Simulation summary

- monoclinic Sc₄GaSe₂S (P2/m): r²SCAN n(Se 4p) per atom summed over filled states 4.8, DOS-weighted average of E − EF over occupied Se 4p states -4.75 eV, n(S 3p) per atom summed over filled states 4.8, DOS-weighted average of E − EF over occupied S 3p states -5.27 eV
- orthorhombic Ba₈Pd₃Au₂ (Cmmm): r²SCAN imaginary part of the interband dielectric function at 0.5 eV 35, imaginary part of the interband dielectric function at 0.75 eV 30, imaginary part of the interband dielectric function at 1 eV 29, imaginary part of the interband dielectric function at 1.25 eV 19, imaginary part of the interband dielectric function at 1.5 eV 11, imaginary part of the interband dielectric function at 2 eV 7.1
- hexagonal Y₂Mn₁₂GaGe₁₁ (P6mm): r²SCAN E_form -0.28 eV atom⁻¹
- Pd8PtBi2 (Immm): r²SCAN cell volume per atom 17.3 Å3/atom
- trigonal Cs₂LiRhBr₆ (P3̄m1): r2SCAN+rVV10 magnitude of CQ(Li) 0.022 MHz, highest Li NQR frequency 0.011 MHz, Vzz(Rh) 0.21 ×10²¹ V/m², η of the EFG at Rh 0.00, Vzz(Br) 38.6 ×10²¹ V/m², η of the EFG at Br 0.12
- cubic La₃Tl (Pm3̄m): r²SCAN n(La 5d) per atom summed over filled states 2.2, DOS-weighted average of E − EF over occupied La 5d states -1.02 eV, n(La 4f) per atom summed over filled states 0.1, DOS-weighted average of E − EF over occupied La 4f states -0.74 eV, n(Tl 6s) per atom summed over filled states 1.3, DOS-weighted average of E − EF over occupied Tl 6s states -6.39 eV
- monoclinic V₂Ni₆Ir (C2/m): r²SCAN unscreened plasma frequency 2.97 eV, rms band velocity at the Fermi level 2.00 ×10⁵ m/s, ρ0λ product 12.2 ×10⁻¹⁶ Ω m², smallest principal plasma frequency 2.76 eV, Drude plasma energy (maximum over directions) 3.34 eV, resistivity × MFP along the best axis 9.99 ×10⁻¹⁶ Ω m²
- orthorhombic LiCaBi (Pnma): r2SCAN+rVV10 elastic stiffness C44 36.2 GPa, elastic stiffness C55 25.2 GPa, elastic stiffness C66 31.2 GPa
- monoclinic ScRuGa₂ (P2₁/m): r²SCAN magnitude of CQ(Ru) 50.9 MHz, highest Ru NQR frequency 15.2 MHz, Vzz(Ga) -6.54 ×10²¹ V/m², η of the EFG at Ga 0.87, magnitude of CQ(Ga) 27.0 MHz, highest Ga NQR frequency 15.1 MHz
- orthorhombic Li₂ZnI₃Br (Pmn2₁): r2SCAN+rVV10 mean atoms-in-molecules (AIM) basin volume for Li 4.0 Å3, mean atoms-in-molecules (AIM) basin volume for Zn 15.1 Å3, mean atoms-in-molecules (AIM) basin volume for I 53.0 Å3, mean atoms-in-molecules (AIM) basin volume for Br 42.9 Å3
- Dy2Cu12Ga5 (R-3m): r²SCAN (remark: metallic, and in good metals electrons carry most of the heat) Pugh's ratio B/G 2.42, vl 4.66 km/s, transverse elastic wave velocity vt 2.40 km/s, average sound velocity 2.69 km/s, Debye temperature (ΘD) 331 K, κph,min 0.90 W/(m K)
- monoclinic Sc₄ZrCo (C2/m): r²SCAN elastic stiffness C46 -6.2 GPa